Within DFT-LDA, PdTa₅ (Cmmm) is found to have a density of states within about 0.4 eV of the Fermi level of 0.911 states/eV per atom.